Calculated properties

Formula & Space group & System & Theory & Result \\
\hline
α-GaF$_{3}$ & - & (01$\bar{1}$2) face & r2SCAN & surface formation energy 0.85 J/m^2 \\
Al5Nb3O12 & P-3c1 & - & r2SCAN & volume 9.9 Å3/atom \\